Simulation summary

## amorphous InGaZnO4 quenched at 270 K/ps, O atom (bonded to 1 In and 2 Ga; 2.26 Å from the defect) at an O vacancy (charge 0; the missing O was bonded to 1 In, 1 Ga and 2 Zn; nearest metals Ga at 1.5 Å, Zn at 1.8 Å, In at 2.3 Å, Zn at 2.6 Å and Ga at 3.4 Å)
r²SCAN results
remark: such values missed their lab check; a learned potential made the glass; the structure isn't a minimum in HSE06; includes a lasting rearrangement of the glass; the sign means little, as η is near 1
electric quadrupole coupling constant C_Q of the O-17 nucleus: 5.31 MHz
EFG asymmetry parameter η: 0.90